{"compound": "H/Si(001)-(2×1) (fully covered apart from the reacting sites)", "system": "band of the rock of GeH3 bonded to Si (mixed with the motion of the slab's own bonds; 4 modes per cell) at the reacting site after the step Ge2H6(g) → GeH3* + GeH3* (at the two atoms of one dimer (bare Si and bare Si)), computational cell 2.4 nm² in area", "method": "DFT (PBEsol)", "remark": "not checked against measurements; the product may have lower forms", "out-of-plane IR intensity per cell [km/mol]": 0.6}